DFT results

compound	space group	method	result
F5 Na1 O1 Pu1 Rb2	No. 107	DFT (r2SCAN)	NN Pu–O separation 1.93 angstrom; NN Pu–F separation 2.23 angstrom; NN Na–F separation 2.26 angstrom; NN Rb–F separation 3.13 angstrom
K2 Ni1 O2	No. 139	r2SCAN+U	NN Ni–O separation 1.70 angstrom; NN K–O separation 2.71 angstrom
Al2 Mn1 Pd9	No. 123	DFT (r2SCAN)	NN Pd–Al separation 2.72 angstrom; Pd–Pd nearest-neighbor distance 2.72 angstrom; NN Mn–Pd separation 2.76 angstrom
Ir12 Mg2 Si7	No. 174	DFT (r2SCAN)	NN Ir–Si separation 2.28 angstrom; NN Mg–Si separation 2.97 angstrom
Ga1 In2 Ti9	No. 123	DFT (r2SCAN)	NN Ti–Ga separation 2.86 angstrom; Ti–Ti nearest-neighbor distance 2.86 angstrom; NN Ti–In separation 2.95 angstrom
ZrPdAl	Cmcm	DFT (r2SCAN)	NN Pd–Al separation 2.63 angstrom; NN Zr–Pd separation 2.84 angstrom
O4 Pt1 Ru1	No. 109	DFT (r2SCAN)	NN Ru–O separation 1.96 angstrom; NN Pt–O separation 1.99 angstrom
Cu1 Mg4 Rh3	No. 139	DFT (r2SCAN)	NN Mg–Rh separation 2.65 angstrom; NN Mg–Cu separation 2.70 angstrom
Al4 La2 Mg1 Pd3	No. 115	DFT (r2SCAN)	NN Pd–Al separation 2.52 angstrom; NN Mg–Al separation 2.70 angstrom; NN La–Al separation 3.31 angstrom
Zr2FePd	P4/mmm	DFT (r2SCAN)	NN Zr–Fe separation 2.78 angstrom; NN Zr–Pd separation 2.90 angstrom
Ni12 Si3 V1	No. 123	DFT (r2SCAN)	NN Ni–Si separation 2.43 angstrom; Ni–Ni nearest-neighbor distance 2.45 angstrom; NN V–Ni separation 2.46 angstrom
Ca2Au4Al3Sn	P-4m2	DFT (r2SCAN)	NN Au–Al separation 2.48 angstrom; NN Au–Sn separation 2.73 angstrom; NN Ca–Au separation 3.32 angstrom
Co3 Y1	No. 63	DFT (r2SCAN)	Co–Co nearest-neighbor distance 2.39 angstrom; NN Y–Co separation 2.85 angstrom
Ir2FeGa	Fm-3m	DFT (r2SCAN)	NN Ir–Fe separation 2.61 angstrom; NN Ir–Ga separation 2.61 angstrom
Ce1 Ga1 O6 Sb1	No. 163	DFT (r2SCAN)	NN Ga–O separation 1.98 angstrom; NN Sb–O separation 1.98 angstrom; NN Ce–O separation 2.29 angstrom
In2 Mg1 Se4	No. 2	r2SCAN+rVV10	NN Mg–Se separation 2.53 angstrom; NN In–Se separation 2.55 angstrom
Sr2Ag3InGa4	P-4m2	DFT (r2SCAN)	NN Ag–Ga separation 2.58 angstrom; NN In–Ga separation 2.75 angstrom; NN Sr–Ga separation 3.40 angstrom
C18H17BrN2O2	No. 4	r2SCAN+rVV10	NN C–Br separation 1.91 angstrom
Rb1 S2 Tm1	No. 166	r2SCAN+rVV10	NN Tm–S separation 2.72 angstrom; NN Rb–S separation 3.28 angstrom
Bi1 Cs1 Se2	No. 160	r2SCAN+rVV10	NN Bi–Se separation 2.97 angstrom; NN Cs–Se separation 3.55 angstrom
Mn2 S1 Se2	No. 166	r2SCAN+rVV10	NN Mn–Se separation 2.49 angstrom; NN Mn–S separation 2.58 angstrom
Cl6 K1 Rb2 Y1	No. 14	r2SCAN+rVV10	NN Y–Cl separation 2.63 angstrom; NN K–Cl separation 3.00 angstrom; NN Rb–Cl separation 3.25 angstrom
In1 Li1 Se1 Te1	No. 9	r2SCAN+rVV10	NN Li–Se separation 2.53 angstrom; NN In–Se separation 2.61 angstrom; NN Li–Te separation 2.75 angstrom
F1 P1 Si1	No. 156	r2SCAN+rVV10	NN Si–F separation 1.60 angstrom; NN Si–P separation 2.24 angstrom